Calculated properties

crystal	theory	work of separation W$_{sep}$ [J m-2]	shortest interatomic distance across the interface [angstrom]	interface dipole barrier [eV]
InS(010)/Sm$_2$O$_2$Te(101) stack	r²SCAN+rVV10	0.66	2.89	2.11